α-cristobalite SiO2(101) surface with 4.9 single silanol groups per nm², C atom (in C6H19HfInN3O2; bonded to 3 H and N; 1.3 Å above the adsorbate-free surface's top heavy atom) of the adsorbed product of the step In-O-H* + Hf(NMe2)4 → In-O-Hf(NMe2)3* + HNMe2 (earlier: InMe3 binds at O-H and loses Me as CH4, then H2O replaces the grafted group's Me with OH, releasing CH4 (twice)), adsorbate coverage of 0.61 per nm² by r²SCAN ΔSCF on r²SCAN+rVV10 geometries (remark: its lab check passed, but had no case like this; the product may have lower forms) => core-level C 1s binding energy (from the vacuum level of the adsorbate-free surface, calibrated to one measured line) 290.89 eV
a free-standing (-111) film of 5 cation layers cut from monoclinic (P21/c) HfO2, with 1 H2O taken up on each face per 44 Å² cell by one-shot HSE06 on r²SCAN+rVV10 orbitals and geometries (remark: not checked against measurements; sensitive to the arrangement of H; the k-mesh can miss a band edge) => electron affinity (from the bulk band edge, mean of both faces) 1.43 eV
amorphous 5:1:3 indium-gallium-zinc oxide, Zn atom (bonded to 3 O; 3.06 Å from the defect) at an O vacancy holding two H (charge 0; as two H on metals; the missing O was bonded to 2 In and 1 Zn; nearest metals In at 2.1 Å, In at 2.1 Å, Zn at 2.2 Å, In at 3.2 Å and Zn at 3.2 Å) by HSE06 on r²SCAN geometries (remark: such values missed their lab check; a learned potential made the glass) => quadrupole coupling C_Q of ⁶⁷Zn 57.5 MHz
gas-phase dissociative electron attachment e⁻ + AsH2(NEt2) → AsH(NEt2)⁻ + H by PBE0-D3(BJ)//ωB97X-D3(BJ) (remark: not checked against measurements) => thermochemical threshold energy at 0 K 1.82 eV
gas-phase dissociative electron attachment e⁻ + Si(OH)(OtBu)3 → Si(OH)(OtBu)2 + OtBu⁻ by r²SCAN-D4//ωB97X-D3(BJ) (remark: not checked against measurements) => thermochemical threshold energy at 0 K 3.37 eV
amorphous InGaZnO4 of low density (5.24 g/cm³), O atom (bonded to 1 In and 2 Ga; 3.50 Å from the defect) at interstitial H (charge -1; as H on metal; nearest metals Ga at 1.6 Å, Ga at 2.5 Å, In at 2.7 Å, Ga at 3.2 Å and Ga at 3.8 Å) by HSE06 on r²SCAN geometries (remark: such values missed their lab check; a learned potential made the glass; usually not the lowest form at this charge) => quadrupole coupling C_Q of ¹⁷O 5.35 MHz
gaseous RhO3⁺, triplet, cation of: rhodium trioxide by B2GP-PLYP-D3(BJ)//ωB97X-D3(BJ) (remark: the singlet is spin-contaminated, so the true gap may differ much; a ground state's spin is unsure) => electronic energy of the singlet relative to the triplet 0.11 eV
the reaction Al(CH2CHCH2)Cl2* → Al(CH2CHCH2)Cl* + Cl* on Al/Rh-terminated RhAl(110) by r²SCAN+rVV10//rev-vdW-DF2 (remark: the same calculation in rev-vdW-DF2 missed its lab check) => activation barrier from the adsorbed reactant 0.20 eV, energy of the transition state relative to the gas-phase reactant -2.67 eV
bare Mo(110) surface, ordered monolayer of the alcohol C12H26O (R-OH → RO* + ½ H2, R = dodecyl), molecular coverage 3.58 nm⁻², 1 per periodic cell by rev-vdW-DF2 (remark: this kind of calculation missed its lab check) => monolayer thickness (from the uncoated surface's top atom to the molecules', not counting H) 11.6 Å
a-In-Zn-O (cation ratio In:Zn = 2:1), In atom (bonded to 5 O; 3.04 Å from the defect) at interstitial H (charge +1; as a hydroxyl; nearest metals In at 2.6 Å, In at 2.6 Å, Zn at 2.7 Å, Zn at 2.8 Å and Zn at 3.0 Å) by r²SCAN (remark: not checked against measurements; a learned potential made the glass; includes a lasting rearrangement of the glass; without the cell's charged background, about 0.2 eV higher per unit of positive charge; with the core hole its sign may differ) => initial-state In 1s binding-energy shift (relative to its element's mean in the defect-free film) 0.34 eV, initial-state In 1s binding-energy shift (relative to the same atom without the defect) 0.16 eV
MoCl5···Si(OH)(CH3)(OSiH3)2 reactant complex leading to Mo(OSi(CH3)(OSiH3)2)Cl4 and HCl in the gas phase, doublet; second reactant: a molecular model of a silanol beside a methyl; surface modeled: a low-k organosilicate by ωB97X-D3(BJ) => H-Cl distance (bond that the reaction forms) 2.71 Å, H-Cl Mayer bond order (bond that the reaction forms) 0.00
amorphous 2:2:1 indium-gallium-zinc oxide, O atom (neighbours Ga at 1.92 Å (which has 5 O), Zn at 2.03 Å (5 O), In at 2.14 Å (6 O), In at 2.28 Å (6 O)), pristine, quenched model 1, 1 eV broadening, energies calibrated against the measured ZnO peak by r²SCAN with half a core hole (remark: not checked against measurements; a learned potential made the glass) => peak cross-section of the O K-edge absorption (1st of 3 peaks) 0.86 Mb, peak cross-section of the O K-edge absorption (2nd of 3 peaks) 0.68 Mb, peak cross-section of the O K-edge absorption (3rd of 3 peaks) 1.03 Mb
one germanium atom incorporated in MnP-type RhSi at the rhodium lattice site 0.8 Å below the (011) surface terminated by silicon, lattice parameters b < a < c, Ge moves off the lattice site on relaxation by rev-vdW-DF2 (remark: this method missed its lab check on pure metals; metastable, as the impurity lies lower away from the site; reference state: a whole plane shifted sideways, so it may depend on the slab's size; reference state: metastable, as a structure with a displaced host atom lies lower) => segregation energy (from the like site 3.3 Å deep, negative if this site is favored) -0.98 eV
elementary step CH2CO* + * → CH2* + CO* on Ir(211) by optB88-vdW//rev-vdW-DF2 (remark: the same calculation in rev-vdW-DF2 missed its lab check; the saddle is mainly another motion than the bond's breaking) => activation barrier from the adsorbed reactant 0.05 eV, energy of the transition state relative to the gas-phase reactant -2.12 eV
gas-phase reaction Ge(iBu)4 → GeH(iBu)3 + Me2C=CH2 by ωB97M-V//PBE0-D3(BJ) (remark: not checked against measurements) => activation enthalpy at 298 K (one step) 352.4 kJ/mol, Gibbs energy of activation at 298 K and 1 bar (one step) 350 kJ/mol, Gibbs energy of activation at 500 K and 1 bar (one step) 347 kJ/mol, Gibbs energy of activation at 700 K and 1 bar (one step) 344 kJ/mol
phosphorus-doped oxide (PSG) with 1 P per 8 Si (Si32P4O74 cell), one Xe atom, most favorable site in one cell, center to nearest glass atom 3 Å before insertion, shortest contact after insertion 3.25 Å for Xe–O by r²SCAN+rVV10 (remark: not checked against measurements; the glass is a bond-switching model; bonds of the glass change; counted from a lower form of the glass) => solution energy (from the free gas, negative if bound) -0.10 eV, zero-point correction to the solution energy 0.01 eV
pristine TiN(100), reaction EtSH → SH* + C2H5* (EtSH = ethanethiol), 1.16 nm² surface unit cell by optB88-vdW//r²SCAN+rVV10 (remark: not checked against measurements) => reaction energy (from the separated reactants to the adsorbed products) -1.29 eV
amorphous 5:1:6 indium-gallium-zinc oxide, O atom (neighbours In at 2.07 Å (which has 5 O), In at 2.07 Å (5 O), In at 2.12 Å (5 O); 2.74 Å from the defect) at an O vacancy (charge +2; the missing O was bonded to 1 In, 1 Ga and 1 Zn; nearest metals Zn at 2.4 Å, Ga at 2.7 Å, In at 2.8 Å, Zn at 3.2 Å and Zn at 3.3 Å), spectral broadening 1 eV, measured ZnO peak used as the energy calibration standard by LAK with a full core hole on r²SCAN geometries (remark: not checked against measurements; a learned potential made the glass) => peak cross-section of the O K-edge absorption (1st of 3 peaks) 1.09 Mb, peak cross-section of the O K-edge absorption (2nd of 3 peaks) 0.70 Mb, peak cross-section of the O K-edge absorption (3rd of 3 peaks) 0.47 Mb
wurtzite-type AlN with gadolinium substituted on 16.7% of the cation sites, (0001) layer under equibiaxial strain of 0%, one Al40Gd8N48 special quasi-random cell, domain-wall-free polarity inversion through the h-BN-like layered structure by r²SCAN (remark: the same calculation in r2SCAN+rVV10 missed its lab check; real films switch at far lower fields) => intrinsic coercive field from the path's steepest slope (forward) 36.4 MV/cm, intrinsic coercive field from the path's steepest slope (backward) 35.7 MV/cm
reaction TaCl3Br2(g) + e⁻ → TaCl3Br⁺(g) + Br⁻(g) + e⁻ by PBE0-D3(BJ)//ωB97X-D3(BJ) (remark: not checked against measurements) => thermochemical threshold energy at 0 K 6.76 eV
Ru (P63/mmc), in shear on (10-10) along [0001], other stresses relaxed by r²SCAN (remark: not checked against measurements) => engineering shear strain at the peak stress 14 %
the first intermediate in the aqueous cleavage of the Si-N bond of Si(NH2)2(OH)-NHSiH3 (a cluster model of silicon nitride) by NH2O⁻, 3 further explicit waters, etchant at 1 mol/L, associative path; at this point: adduct by B3LYP-D4/C-PCM => Si-N distance (bond to the leaving group) 1.751 Å
O vacancy in the near-interface region of amorphous HfO2 on a single MoS2 layer, site with bonds to 3 Hf in the amorphous HfO2 layer, 3.1 Å from interface 1, EF at the top of the monolayer MoS2 valence band, with respect to O2 molecules by HISS (remark: one site in one model; not checked against measurements) => formation energy (charge +1) 3.26 eV
C (Fd-3m), interstitial H, net spin 1 μB at charge 0 and 0 μB at charge -1 by HISS (remark: such values missed their lab check) => emission width at 0 K (electron capture at charge 0) 0.31 eV, emission width at 0 K (hole capture at charge -1) 0.28 eV